Simulation summary

monoclinic Bi$_{2}$Mo$_{3}$O$_{12}$ (space group P2$_{1}$/c), point defect Mo$_\text{i}$; r2SCAN with HSE06 band edges (remark: further charges may be stable); ZPL (e⁻ capture at q = +6) 2.22 eV; lattice relaxation energy for electron capture by the +6 charge state 0.92 eV; average phonon energy ⟨ħω⟩ for electron trapping at a defect of charge +6 33 meV; Huang–Rhys factor (lower bound) for electron capture in the +6 charge state 27.7; classical electron capture barrier for charge state +6 0.47 eV; peak photon energy emitted if electron capture by the +6 charge state is radiative 1.31 eV
o-HfO$_{2}$ (space group Pca2$_{1}$), point defect K$_\text{Hf}$; r2SCAN with HSE06 band edges; ZPL (e⁻ capture at q = -2) 4.30 eV; lattice relaxation energy for electron capture by the -2 charge state 1.43 eV; average phonon energy ⟨ħω⟩ for electron trapping at a defect of charge -2 63 meV; Huang–Rhys factor (lower bound) for electron capture in the -2 charge state 22.6; classical electron capture barrier for charge state -2 1.45 eV; peak photon energy emitted if electron capture by the -2 charge state is radiative 2.88 eV
orthorhombic Sr$_{2}$MgAs$_{2}$ (space group Cmc2$_{1}$), point defect O$_\text{As}$, 4a position with (x, y, z) = (0, 0.17, 0.73); r2SCAN+rVV10 with HSE06 band edges; zero-phonon energy for hole capture at a centre of charge 0 1.35 eV; structural relaxation energy after a defect of charge 0 captures a hole 0.44 eV; mean phonon energy E$_{ph}$ for capture of a hole by the 0 charge state 27 meV; lower limit on the Huang–Rhys factor for hole capture by a center of charge 0 16.7; classical activation barrier to radiationless hole capture at a centre of charge 0 0.46 eV; luminescence peak if a centre of charge 0 captures a hole radiatively 0.91 eV
2H-WS2 (space group P63/mmc), Zr on W's site; HSE; zero-phonon energy for hole capture at a centre of charge -2 0.86 eV; structural relaxation energy after a defect of charge -2 captures a hole 0.02 eV; luminescence peak if a centre of charge -2 captures a hole radiatively 0.84 eV; emission linewidth at 300 K for hole capture by the -2 charge state 0.07 eV
zircon-type HfSiO$_{4}$, point defect N$_\text{i}$; DD-RSH-CAM; ZPL (e⁻ capture at q = 0) 4.62 eV; lattice relaxation energy for electron capture by the 0 charge state 1.81 eV; average phonon energy ⟨ħω⟩ for electron trapping at a defect of charge 0 85 meV; Huang–Rhys factor (lower bound) for electron capture in the 0 charge state 21.2; classical electron capture barrier for charge state 0 1.09 eV; peak photon energy emitted if electron capture by the 0 charge state is radiative 2.81 eV
monoclinic Hf$_{3}$N$_{4}$ (space group C2/m), point defect P$_\text{N}$, site multiplicity 4, Wyckoff letter i, coordinates 0.38, 0, 0.11; r2SCAN with HSE06 band edges (remark: further charges may be stable); ZPL (e⁻ capture at q = +1) 1.16 eV; lattice relaxation energy for electron capture by the +1 charge state 0.47 eV; average phonon energy ⟨ħω⟩ for electron trapping at a defect of charge +1 47 meV; Huang–Rhys factor (lower bound) for electron capture in the +1 charge state 10.0; classical electron capture barrier for charge state +1 0.25 eV; peak photon energy emitted if electron capture by the +1 charge state is radiative 0.69 eV
LiBaAs (space group P-6m2), Eu on Li's site; r2SCAN+rVV10 with HSE06 band edges (remark: further charges may be stable); zero-phonon energy for hole capture at a centre of charge 0 0.68 eV; structural relaxation energy after a defect of charge 0 captures a hole 0.50 eV; mean phonon energy E$_{ph}$ for capture of a hole by the 0 charge state 13 meV; lower limit on the Huang–Rhys factor for hole capture by a center of charge 0 39.6; classical activation barrier to radiationless hole capture at a centre of charge 0 0.02 eV
Ga7Se10 (space group R32), Br on Se's site, site 9d at 0.59 0 0; r2SCAN+rVV10 with HSE06 band edges (remark: further charges may be stable); zero-phonon energy for hole capture at a centre of charge -1 1.82 eV; structural relaxation energy after a defect of charge -1 captures a hole 0.66 eV; mean phonon energy E$_{ph}$ for capture of a hole by the -1 charge state 16 meV; lower limit on the Huang–Rhys factor for hole capture by a center of charge -1 41.3; classical activation barrier to radiationless hole capture at a centre of charge -1 0.51 eV; luminescence peak if a centre of charge -1 captures a hole radiatively 1.16 eV